An In atom (bonded to 5 O at 2.07 to 2.28 Å; 5.5 Å into the amorphous InGaZnO4 from the interface) in a stack of amorphous HfO2 on amorphous InGaZnO4 was studied in HSE06 ΔSCF (remark: atoms' shifts narrowly missed their lab check; one small model of the interface), where its core-level In 3d binding-energy shift (relative to the mean line inside the amorphous InGaZnO4) equals 0.09 eV.
Within PBEsol on HSE06 geometries, Ru replacing Hf in monoclinic HfO$_2$ (charge +2, spin 1, about C1 symmetry, nucleus: O with 1 Ru at 2.03 Å and 3 Hf at 2.22 to 2.35 Å, 2.03 Å from the atom with the most spin) is found to have an isotropic ¹⁷O hyperfine coupling a of -3.45 MHz, an axial ¹⁷O hyperfine coupling b (A∥ = a + 2b) of 4.75 MHz, a quadrupole coupling eQVzz/h of ¹⁷O of -5.24 MHz and a net spin on the atom (in its Voronoi cell) of 0.100 electrons.
Na occupying an interstitial site at an APB on the (110) plane of InAs in F$\bar{4}$3m (after sliding sideways from the ideal structure, charge +1) was studied in r²SCAN (remark: not checked against measurements), where its segregation energy (on the lowest site in the fault, negative if bound) equals 0.071 eV and its segregation energy (on the lowest site near the fault, negative if bound) equals -0.020 eV.
Within rev-vdW-DF2, adsorbed CH$_3$CH$_2$CHC on N/Ti-terminated TiN(100) is found to have a net Bader charge on the adsorbate of -0.20 e, a work function change on adsorption (one adsorbate per 1.07 nm²) of 0.10 eV and a highest harmonic wavenumber of the adsorbate of 3002 cm-1.